First-principles data

Formula; Symmetry; System; Theory; Remark; Result
Ag2CdGeSe3Te; #8; (010) plane strained biaxially by +1.6%; PET-OMat-S (machine-learned potential); -; lowest optical phonon at the zone centre (negative if imaginary) 27.77 cm⁻¹
BaGaRh2; #166; -; PET-OMAD-S (machine-learned potential); -; lowest optical phonon at the zone centre (negative if imaginary) 52.05 cm⁻¹
C4MoTi4W; #6; (001) plane strained biaxially by +0.75%; PET-MAD-S 1.6 (machine-learned potential); -; lowest optical phonon at the zone centre (negative if imaginary) 98.43 cm⁻¹
CrV4; #166; under 12 GPa pressure; r2SCAN; -; lowest optical phonon at the zone centre (negative if imaginary) 236.0 cm⁻¹
AgCl3Mg; #148; (0001) plane strained biaxially by +3%; r2SCAN; doubtful: the cell's symmetry or starting geometry may have kept it from a lower structure; "lowest optical phonon at the zone centre (negative if imaginary) 13.10 cm⁻¹; mean electronic relative permittivity 3.224"
α-tungstia; #130; under uniaxial strain of +1.5% in the [110] direction; HSE06; -; lowest optical phonon at the zone centre (negative if imaginary) -236.4 cm⁻¹
NaLiTlSb; R3m; -; PBEsol; doubtful: it relaxed to a cell whose proportions differ from the given one's by over 8%; lowest optical phonon at the zone centre (negative if imaginary) 78.60 cm⁻¹
HgMg2MnTe4; #156; -; r2SCAN; not the ground state; lowest optical phonon at the zone centre (negative if imaginary) 21.74 cm⁻¹
Na2Al2S3Se; C2; -; PBEsol; -; "lowest optical phonon at the zone centre (negative if imaginary) 78.17 cm⁻¹; mean electronic relative permittivity 4.343; long-wavelength refractive index (mean over directions) 2.084"
GeIn4S3; #139; under uniaxial strain of +1% in the [100] direction; PBEsol; -; lowest optical phonon at the zone centre (negative if imaginary) 44.66 cm⁻¹
silver aluminum ditelluride; #122; biaxially strained by +1.6% in the (110) plane, cell otherwise fixed; r2SCAN; -; "lowest optical phonon at the zone centre (negative if imaginary) 34.10 cm⁻¹; mean electronic relative permittivity 7.572; long-wavelength refractive index (mean over directions) 2.752"
CrFeV4; #123; (001) plane strained biaxially by -1%; r2SCAN; -; lowest optical phonon at the zone centre (negative if imaginary) 120.1 cm⁻¹